Simulation summary

With r2SCAN+D4, we obtain for Cd2SF2 [Cc] a density of 5.47 g/cm³ and an energy above competing phases of 111 meV/atom.

With PBE0, we obtain for CeCa16Si7O32 [Pm] a density of 3.13 g/cm³ and an energy above competing phases of 39 meV/atom.

Calculations on V2SiSe2 [P-3m1] (spin-paired calculation) with r²SCAN yield a density of 5.17 g/cm³, a cohesive energy of 4.26 eV/atom and a states at Fermi level of 0.778 per eV per atom.

With r²SCAN, we obtain for Hf2CN [R-3m] a density of 13.19 g/cm³, an energy above competing phases of 9 meV/atom, a cohesive energy of 7.84 eV/atom and a states at Fermi level of 0.22 per eV per atom.

With r²SCAN, we obtain for Rb6Li2Cu4Te3S3 [Amm2] a density of 3.33 g/cm³, an energy above competing phases of 98 meV/atom and a cohesive energy of 3.04 eV/atom.

With r²SCAN, we obtain for Nb8Mn3O16 [P-1] a density of 5.69 g/cm³, an energy above competing phases of 58 meV/atom and a cohesive energy of 6.41 eV/atom.

Calculations on Ba5Bi2O2 [Pnma] with r2SCAN+rVV10 yield a density of 5.92 g/cm³, an energy above competing phases of 40 meV/atom and a cohesive energy of 4.37 eV/atom.

Calculations on Re2AgN4 [I-42m] with r²SCAN yield a density of 8.38 g/cm³, an energy above competing phases of 374 meV/atom, a cohesive energy of 4.98 eV/atom and a states at Fermi level of 0.43 per eV per atom.

With r2SCAN+rVV10, we obtain for GaBiF8 [C2/m] a density of 4.76 g/cm³, an energy above competing phases of 27 meV/atom and a cohesive energy of 3.61 eV/atom.

With r²SCAN, we obtain for Re2Mo3W3Zr4 [P-6m2] a density of 12.02 g/cm³, an energy above competing phases of 19 meV/atom, a cohesive energy of 6.76 eV/atom and a states at Fermi level of 0.53 per eV per atom.

Calculations on pyrochlore thallium niobate with r²SCAN yield a density of 7.55 g/cm³ and a cohesive energy of 5.71 eV/atom.

Calculations on LiGdCu8Mg2Si4Te4Se12 [Pm] with r²SCAN yield a density of 5.12 g/cm³, an energy above competing phases of 63 meV/atom and a cohesive energy of 3.66 eV/atom.

Calculations on GaTi4ZrHfCsSi9Te2 [Pmm2] with r2SCAN+rVV10 yield a density of 5.71 g/cm³, an energy above competing phases of 54 meV/atom, a cohesive energy of 5.14 eV/atom and a states at Fermi level of 0.19 per eV per atom.

Calculations on Zr10KO2N9 [R3m] with r²SCAN yield a density of 6.72 g/cm³, an energy above competing phases of 21 meV/atom, a cohesive energy of 6.92 eV/atom and a states at Fermi level of 0.19 per eV per atom.

Calculations on RhCaO3 [P21/m] with r²SCAN yield a density of 5.69 g/cm³, an energy above competing phases of -23 meV/atom, a cohesive energy of 5.13 eV/atom and a states at Fermi level of 0.20 per eV per atom.

Calculations on RuZr2Sb2 [F-43m] with r²SCAN yield a density of 7.55 g/cm³, an energy above competing phases of 54 meV/atom and a cohesive energy of 5.26 eV/atom.